Q: What does r2SCAN+rVV10 give for the band of the rock of CH3 bonded to N (the lower in wavenumber of 2 such; 4 modes per cell) at the reacting site after the step O-H* + Hf(NEtMe)4 → O-Hf(NEtMe)3* + HNEtMe on hydroxylated (101) face of α-cristobalite SiO2 with 4.9 OH nm⁻² present as single silanols (supercell cross-section 1.6 nm²) (remark: such values missed their lab check in r2SCAN+rVV10; the product may have lower forms)?
A: The harmonic wavenumber of the band's lowest mode is 1109 cm-1 and the harmonic wavenumber of the band's highest mode is 1146 cm-1.